Computed values

a-InZnO (In:Zn = 5:1), In atom (bonded to 4 O and 1 H; to 5 O without the defect; 2.37 Å from the defect) at an O vacancy with one H 2.1 Å away (charge -1; as H on metal; the missing O was bonded to 3 In; the metals nearest to the vacant site are In at 1.7 Å, In at 1.8 Å, In at 2.2 Å, In at 3.6 Å and In at 3.9 Å)
functional: LAK on r2SCAN geometries
remark: such values missed their lab check, which had only other elements; a learned potential made the glass; the structure isn't a minimum in HSE06; metals trap two of the electrons, and in HSE06 such forms are almost never as stable as charge +1
¹¹⁵In nuclear quadrupole coupling constant (C_Q): -342 MHz

adlayer of atomic Cu on Al/Cu-terminated θ-CuAl2(101), 1.41 nm² cell
functional: rev-vdW-DF2
remark: the surface itself rearranges; at best metastable in rev-vdW-DF2; lies above a mixture of thinner and denser layers in rev-vdW-DF2; may be far too high, as forms that rebuild the surface were set aside
work function at an adsorbate density of 14.9 nm⁻²: 4.57 eV
mean Bader charge per adsorbate at 14.9 per nm²: -0.71 e
work function at an adsorbate density of 21.3 nm⁻²: 4.92 eV
mean Bader charge per adsorbate at 21.3 per nm²: -0.60 e

a-InZnO (In:Zn = 1:3), In atom (bonded to 5 O at 2.09 to 2.28 Å), defect-free, quenched sample 6
functional: LAK on r2SCAN geometries
remark: such values missed their lab check, which had only other elements; a learned potential made the glass
¹¹⁵In nuclear quadrupole coupling constant (C_Q): -153 MHz

product complex for the gas-phase ligand-exchange reaction HfF4 + GeH4 → HfHF3 + GeH3F, singlet
functional: ωB97X-D3(BJ)
germanium–fluorine distance for the bond that the reaction forms: 1.81 Å
Ge-F Mayer bond order (bond formed by the reaction): 0.69

Si2Cl6* dissociation to 2 SiCl3* on the Si termination of CoSi2(111), precovered with 16.1 Si per nm², 1.12 nm² cell
functional: rev-vdW-DF2
remark: this method missed its lab check on clean surfaces' barriers; a lower path, on which other bonds change too, may exist; only an estimate, as no saddle converged; the clean surface's value is doubtful
ΔΔE_TS (covered − clean, each vs. gas phase): -0.18 eV

GaN(10-10), with one F on each top Ga and one H on each top N, etch step *Ga + *NH + HF(g) + NH3(g) → *Ga-F + *NH-H + NH3(g) (HF splitting its H-F bond over Ga and NH, with NH3 as the proton's relay), 0.99 nm² cell
functional: r2SCAN+rVV10
remark: the product has a lower form
highest occupied energy level of the slab relative to vacuum after the reaction step and removal of any gaseous product: -8.35 eV
position of the slab's lowest empty electronic level after the step and loss of any gaseous product (vacuum level set to zero): -5.45 eV
Δμ_⊥ per cell (outward positive, post-step minus pre-step surface, any gas product gone): -0.14 e Å

Ti-site co-substituted α-PbO2-type TiO2 (4 Mg + 8 Sb, 12-f.u. cell), lowest arrangement found, stress-free
functional: r2SCAN+rVV10
remark: this method missed its lab check; these methods wrongly put other TiO2 phases below rutile; the α-PbO2-type cell's phonons weren't tested
total-energy difference (this phase minus rutile): 177.5 meV per formula unit

H-precovered Rh(211) (11.2 H per nm²) with adsorbed RhCl(CO)2, 1.07 nm² cell
functional: optB88-vdW//rev-vdW-DF2
remark: the same calculation in rev-vdW-DF2 missed its lab check on clean surfaces; an adsorbed state may be short-lived; it may split as it lands
ΔΔE_ads vs. clean surface (positive = weaker binding): 0.59 eV

amorphous Ga-Zn oxide (Ga:Zn = 2:1), O atom (neighbours Ga at 1.85 Å (which has 4 O), Ga at 1.92 Å (4 O), Zn at 1.95 Å (3 O); 1.98 Å from the defect) at an O vacancy (charge +2; the missing O was bonded to 2 Ga and 1 Zn; nearest metals Ga at 2.3 Å, Zn at 2.3 Å, Ga at 2.4 Å, Ga at 3.1 Å and Ga at 3.4 Å), 1 eV broadening, energy scale calibrated to ZnO's measured peak
functional: r2SCAN with half a core hole
remark: not checked against measurements; a learned potential made the glass
O K-edge absorption cross section at the 1st of 4 peaks: 1.13 Mb
peak absorption cross section at the oxygen K edge (2nd peak out of 4): 1.23 Mb
O K-edge absorption cross section at the 3rd of 4 peaks: 0.78 Mb
O K-edge XAS intensity at the top of peak 4 of 4 (as a cross section): 0.52 Mb

amorphous oxide with a metal composition of In:Ga:Zn = 1:1:4, Zn atom (bonded to 4 O; 3.89 Å from the defect) (the lower in coupling of 2 such) at an O vacancy with one H 4.2 Å away (charge -1; as H on metal; the missing O was bonded to 1 In and 3 Zn; the metals nearest to the vacant site are Ga at 1.5 Å, In at 1.8 Å, Zn at 2.5 Å, Zn at 2.6 Å and Zn at 3.3 Å)
functional: DFT-r2SCAN
remark: such values missed their lab check; a learned potential made the glass; metals trap two of the electrons, and in HSE06 such forms are almost never as stable as charge +1
⁶⁷Zn NQCC (C_Q): -22.7 MHz
quadrupole asymmetry parameter η: 0.83

Si(100)-p(2×2) (clean, buckled dimers), Cl atom (bonded to Mo, and to Si of the surface) of intact adsorbed MoO2Cl2, coverage 0.85 per nm²
functional: HSE06 ΔSCF on r2SCAN+rVV10 geometries
remark: not checked against measurements; at best metastable, as a reacted form is lower
Cl 2p3/2 binding energy shift relative to Cl bonded to Mo in gas-phase MoO2Cl2: -1.74 eV

single In adatom at a triangular-microfacet step edge (B step) on the (0001) face of Hf
functional: RPBE
remark: the same calculation in r2SCAN+rVV10 missed its lab check on barriers
E_d on the upper terrace (hop mechanism): 0.183 eV
hopping barrier for interlayer transport down the step, measured from the upper-edge site: 0.701 eV
excess energy of the hop-down transition state over the terrace-hop transition state: 0.558 eV
E_a for step descent by exchange (initial state at the upper step edge): 0.464 eV
ΔE_ES for the exchange mechanism, E_TS(descent) − E_TS(terrace): 0.320 eV

amorphous SiO2 bearing 2.1 trimethylsiloxy (OSiMe3) groups and 2.1 OH per nm², C atom (in C4H8O; bonded to 2 H and 2 C; one of 2 alike) of reacted butanal (turned into C5H11O (with CH3 from the slab, on Si)), coverage 0.69 per nm²
functional: HSE06 ΔSCF on r2SCAN+rVV10 geometries
remark: its lab check passed, but had no case like this; one small patch, and a learned potential made the glass; the surface is metastable, as it has a lower form; other products may be lower
C 1s binding energy (referenced to the vacuum level of the adsorbate-free surface, calibrated to one measured line): 289.34 eV

H diffusing along a symmetric Σ5 (210)[001] tilt boundary in BCC molybdenum
functional: RPBE
remark: the same calculation in r2SCAN missed its lab check
activation energy for diffusion along [001] (including any defect formation energy): 0.27 eV
activation energy for diffusion along [1-20] (including any defect formation energy): 0.71 eV
activation energy in the easiest direction minus the bulk value: 0.11 eV
activation energy in the easiest direction minus the bulk value, plus the segregation energy: -0.72 eV

beta-gallium(III) oxide, Sn-Ca pair (Sn_Ga–Ca_Ga), in its lowest form at each charge
functional: DFT-r2SCAN
remark: not checked against measurements
minimum principal component of the elastic dipole tensor for q = 0 (positive = expansive): 18.6 eV
intermediate principal elastic dipole component, charge 0 (sign convention: positive = expansive): 19.4 eV
largest eigenvalue of the defect force-dipole tensor at charge 0 (positive when the defect expands the lattice): 24.1 eV

amorphous Zr2Al2O7, reaction Zr-O + NH3 → Zr-NH2 + H-O of one molecule with one Zr-O bond, mean over 3 typical bonds
functional: r2SCAN+rVV10
remark: this method missed its lab check on reaction energies; a learned potential made the glass; the search is unsure in glasses with a metal; at some sites the attacked bond doesn't fully break; at some sites it includes a lasting rearrangement of the glass
reaction energy relative to the gas-phase molecule and the pristine glass (negative = exothermic): 2.36 eV

free-standing rutile (P42/mnm) GeO2(101) slab with 6 cation layers, 2×1 cell, with 2 HF taken up on each face per 46 Å² cell
functional: r2SCAN+rVV10
remark: not checked against measurements
effective coordination number in cation layer 1 from the surface, averaged over both faces: 5.2
effective coordination number in cation layer 2 from the surface, averaged over both faces: 6.0
effective coordination number in cation layer 3 from the surface, averaged over both faces: 6.0

bare Co(0001), S atom (bonded to 3 O and C) of intact adsorbed MeSO3H, coverage 1.19 per nm²
functional: PBEsol ΔSCF on r2SCAN+rVV10 geometries
remark: not checked against measurements; at best metastable, as a reacted form is lower
core-level S 2p3/2 binding-energy shift (relative to S bonded to 3 O and C in gaseous MeSO3H, after adding the adsorbate-free surface's work function): -1.34 eV

one Cl atom replacing one O atom in amorphous In-Ga-Zn oxide (In:Ga:Zn atomic ratio 5:1:6)
functional: DD-PBE0
remark: a learned potential made the glass; not checked against measurements; some of the neutral vacancies are shallow in r2SCAN, and may ionise in a larger cell
standard deviation over sites of the Fermi level, counted upwards from the conduction band minimum, at which the ion takes two electrons and parts into a neutral O vacancy and a distant ion (charge +1): 0.36 eV

gaseous WO(OtBu)2, name: bis(tert-butoxo)oxotungsten
functional: ωB97M-V//ωB97X-D3(BJ)
remark: not checked against measurements
adiabatic electron affinity: 0.47 eV

monoclinic zirconium dioxide (space group P21/c, monoclinic), N-Ga pair (N_O–Ga_Zr), charge +3, spin 1/2, on the O site with 3 Zr at a mean 2.09 Å, about C1 symmetry, nucleus: Zr with 6 O at 2.00 to 2.29 Å and 1 N at 2.79 Å, 2.79 Å from the atom with the most spin
functional: DD-PBE0 on HSE06 geometries
remark: the isotropic part lacks core polarization
Zr-91 spin-dipolar hyperfine constant A_dip (A∥ = A_iso + 2A_dip): -2.15 MHz

adsorbed tungsten cluster of 3 atoms on clean RuAl(110), lowest flat-lying form
functional: DFT-PBEsol
shortest W-W distance in the cluster: 2.38 Å
shortest distance to a surface Ru atom: 2.43 Å
Σq_Bader over the cluster atoms: -0.13 e
Hirshfeld-partitioned net spin moment on the supported cluster: 0.0 Bohr magnetons
metal–support adhesion energy of the whole cluster, with the free cluster held in its adsorbed shape (positive if bound): 12.71 eV

monoclinic hafnia (space group P21/c, monoclinic), Mg-F pair (Mg_Hf–F_O), charge 0, spin 1/2, on the O site with 3 Hf at a mean 2.08 Å, about C1 symmetry
functional: r2SCAN on HSE06 geometries
remark: this charge is never the stable one
total spin population on the F atoms: 0.00 electrons
total spin population on the Hf atoms: -0.03 electrons
total spin population on the Mg atoms: 0.00 electrons
total spin population on the O atoms: 1.03 electrons

pseudomorphic Al0.25Ga0.75N on GaN(0001), N atom (bonded to 4 Ga at 1.94 to 1.96 Å; 3.2 Å from the defect's centre; 6.1 Å into the GaN from the interface at the N face (000-1) of GaN) at an N vacancy (charge 0; spin moment 1 μB; 6.2 Å into the GaN from the interface at the N face (000-1) of GaN) in a stack
functional: r2SCAN ΔSCF on HSE06 geometries
remark: atoms' shifts narrowly missed their lab check; one small model of the interface; the alloy is an ordered stand-in; the mean of any spin-split line
ΔBE (N 1s, same atom, with defect minus without): -0.14 eV